DFT results

W-decorated (11-22)[1-100] symmetric tilt grain boundary in hcp Ru, 1.06 solute atoms/nm² by PBEsol (remark: the same calculation in r2SCAN missed its lab check) => segregation energy at the most favorable segregation site, referenced to the lowest-energy bulk Ru site (negative means segregation is favorable) -0.18 eV